Computed values

O interstitial defect in amorphous InGaZnO4, cooling rate = 270 K/ps, at a site where it rests at charge 0 as a peroxide ion, with O bonded to Zn at 2.00 Å, In at 2.07 Å, Ga at 2.30 Å, and O bonded to Ga at 1.95 Å, In at 2.31 Å, In at 2.56 Å, Fermi level at the conduction band minimum, against ½O2 by DFT-r2SCAN (remark: a learned potential made the glass; not checked against measurements, and a related check on crystals missed; a single hole may be bound too weakly; one site in one model) → formation energy (charge -1) 0.18 eV
an O vacancy near the interface of amorphous Al2O3 on amorphous InGaZnO4, 3.1 Å into the amorphous Al2O3 from interface 2, at a site bonded to 3 Al, Fermi level at the VBM of amorphous InGaZnO4, against O2 molecules by DFT-HSE06 (remark: one site in one model; not checked against measurements) → formation energy (charge +1) 2.08 eV, formation energy (charge 0) 5.62 eV
Ta(HBr)(NH2)Br3_ad on N-term. ε-TaN(10-11) by optB88-vdW//rev-vdW-DF2 (remark: the same calculation in rev-vdW-DF2 missed its lab check) → formation energy (against Ta(s), HBr(g), NH3(g) and H2(g)) -7.61 eV
SiH3(ads) on TiSi2(021) (C49 structure, Si termination, a < c < b) by r2SCAN+rVV10//rev-vdW-DF2 (remark: the same calculation in rev-vdW-DF2 missed its lab check) → formation energy (against SiH4(g) and H2(g)) -1.04 eV
C2H5/IrSi(011), Si-terminated, axes b < a < c by RPBE//rev-vdW-DF2 (remark: the same calculation in rev-vdW-DF2 missed its lab check) → formation energy (against CH4(g) and H2(g)) 0.99 eV
Sc(C2H4)Cp2 adsorbed on Al/Sc-terminated Al3Sc(111) by RPBE//rev-vdW-DF2 (remark: the same calculation in rev-vdW-DF2 missed its lab check) → formation energy (against Sc(s), CH4(g) and H2(g)) 12.67 eV
N_O in amorphous In-Ga oxide (In:Ga = 1:2), relative to half a molecule each of N2 and O2, electron chemical potential at the CBM, O site originally bonded to Ga at 1.86, 1.87 and 2.06 Å by HISS (remark: a learned potential made the glass; not checked against measurements, and a related check on crystals missed; a single hole may be bound too weakly; one site in one model) → formation energy (charge 0) 4.74 eV
F occupying the oxygen site in amorphous 2:2:1 In-Ga-Zn oxide, relative to half a molecule each of F2 and O2, electron chemical potential at the CBM, O site originally bonded to In at 2.05, 2.13 and 2.16 Å by DD-PBE0 (remark: a learned potential made the glass; not checked against measurements; one site in one model) → formation energy (charge +1) -0.46 eV, formation energy (charge -1) -0.69 eV
interstitial H near the interface of SiO2 on Si0.75Ge0.25(110) strained to Si, 0.1 Å into the Si0.75Ge0.25 from interface 2, bonded to 1 O at charge +1, bonded to 1 Si at charge -1, Fermi level at the VBM of Si0.75Ge0.25, against H2 molecules by DFT-r2SCAN (remark: one site in one model; its depth differs with its charge; not checked against measurements) → formation energy (charge +1) 0.90 eV
adsorbed CH3C(O)O on Ir(111) by r2SCAN+rVV10//rev-vdW-DF2 (remark: the same calculation in rev-vdW-DF2 missed its lab check) → formation energy (against CH4(g), H2O(g) and H2(g)) 1.43 eV
F occupying the oxygen site in amorphous 5:1:6 In-Ga-Zn oxide, relative to half a molecule each of F2 and O2, electron chemical potential at the CBM, O site originally bonded to In at 2.14, 2.20 and 2.21 Å by HISS (remark: a learned potential made the glass; not checked against measurements; one site in one model; includes a lasting rearrangement of the glass) → formation energy (charge -1) -0.34 eV
Si2 adsorbate on Al3Ta(110), Al-terminated by RPBE//rev-vdW-DF2 (remark: the same calculation in rev-vdW-DF2 missed its lab check) → formation energy (against SiH4(g) and H2(g)) 0.40 eV
N on O's site in amorphous In-Ga oxide (In:Ga = 3:1), at an O site originally bonded to Ga at 1.85 Å, In at 2.17 Å, In at 2.31 Å, In at 2.32 Å, Fermi level at the conduction band minimum, against ½N2 and ½O2 by HSE06 (relaxed in HSE06) (remark: a learned potential made the glass; not checked against measurements, and a related check on crystals missed; one site in one model) → formation energy (charge -1) 3.77 eV
ZnCl on Zn-precovered Rh(111) (11.9 Zn/nm²), cell cross-section 1.01 nm^2 by rev-vdW-DF2 (remark: this method missed its lab check on clean surfaces; the surface itself rearranges) → formation energy (against Zn(s), HCl(g) and H2(g)) -2.44 eV, change in adsorption energy from the clean surface (positive if weaker) -0.76 eV
Si-terminated HfSi(210) slab with CCHC adsorbed (bulk axes b < c < a) by r2SCAN+rVV10//rev-vdW-DF2 (remark: the same calculation in rev-vdW-DF2 missed its lab check) → formation energy (against CH4(g) and H2(g)) 4.61 eV
interstitial H near the interface of amorphous HfO2 on amorphous In3GaZn2O8, 1.7 Å into the amorphous HfO2 from interface 1, bonded to 1 O at charge +1, bonded to 1 In + 1 Zn at charge -1, Fermi level at the VBM of amorphous In3GaZn2O8, against H2 molecules by DFT-HSE06 (remark: one site in one model; not checked against measurements) → formation energy (charge +1) -3.06 eV
near-interface V_O, amorphous HfO2 on 1L WSe2, HfO2 (amorphous), 5.0 Å in from interface 2, site with hafnium coordination 3, μ_e at the valence band top of WSe2 (monolayer), energy referred to O2 molecules by HSE06+D3(BJ) (remark: one site in one model; the defect moves or rebonds away from this site; a lower structure may be missing; not checked against measurements) → formation energy (charge +2) 2.77 eV
MoO2(NH2)Br adsorbed on the Mo/N-terminated (001) surface of β-Mo2N by optB88-vdW//rev-vdW-DF2 (remark: the same calculation in rev-vdW-DF2 missed its lab check) → formation energy (against Mo(s), HBr(g), NH3(g), H2O(g) and H2(g)) -5.92 eV
interstitial O in a non-crystalline In-Ga-Zn mixed oxide (In:Ga:Zn = 5:1:3 by moles of metal), at a site where it rests at charge 0 as a peroxide ion, with O bonded to In at 2.17 Å, In at 2.21 Å, and O bonded to Zn at 2.00 Å, Zn at 2.07 Å, Zn at 2.19 Å, Fermi level at the conduction band minimum, against ½O2 by DD-PBE0 (remark: a learned potential made the glass; not checked against measurements, and a related check on crystals missed; a single hole may be bound too weakly; one site in one model) → formation energy (charge -1) -0.32 eV
+2 charged peroxide defect (self-trapped holes) in amorphous indium gallium zinc oxide (In:Ga:Zn = 2:1:3), on atoms within a few Å of an O site at the top of the valence band, originally bonded to Zn at 1.89 Å, Zn at 1.92 Å, Zn at 1.96 Å, In at 2.11 Å, Fermi level at the conduction band minimum, against the perfect film by DD-PBE0 (remark: a learned potential made the glass; not checked against measurements, and a related check on crystals missed; one site in one model) → formation energy (charge +2) 3.13 eV
CH2CHCH2NC adsorbed on δ-Ni2Si(100) (b < a < c setting) with Ni termination by optB88-vdW//rev-vdW-DF2 (remark: the same calculation in rev-vdW-DF2 missed its lab check) → formation energy (against CH4(g), NH3(g) and H2(g)) 4.17 eV
CH adsorbed on CO-precovered Ru(0001) with 3.9 CO per nm², cell cross-section 1.02 nm^2 by rev-vdW-DF2 (remark: this method missed its lab check on clean surfaces) → formation energy (against CH4(g) and H2(g)) 0.54 eV, change in adsorption energy from the clean surface (positive if weaker) 0.11 eV
Cl occupying the oxygen site in amorphous 4:2:3 In-Ga-Zn oxide, relative to half a molecule each of Cl2 and O2, electron chemical potential at the CBM, O site originally bonded to In at 2.05, 2.10 and 2.11 Å by DFT-r2SCAN (remark: a learned potential made the glass; not checked against measurements; one site in one model) → formation energy (charge +1) 1.44 eV
CH2NCH2 adsorbate on NiSi2(111), Si-terminated by optB88-vdW//rev-vdW-DF2 (remark: the same calculation in rev-vdW-DF2 missed its lab check) → formation energy (against CH4(g), NH3(g) and H2(g)) 2.16 eV